DFT results

## an adlayer of NH2 on Al/Cu-terminated θ-CuAl2(101), 1.41 nm² cell
rev-vdW-DF2 results
remark: not checked against measurements; at best metastable in rev-vdW-DF2; may be far too high, as forms that rebuild the surface were set aside
ΔEf per adsorbate at 11.4 nm^-2 vs. NH3(g) and H2(g), mean: -0.57 eV
ΔEf per adsorbate at 12.8 nm^-2 vs. NH3(g) and H2(g), mean: -0.39 eV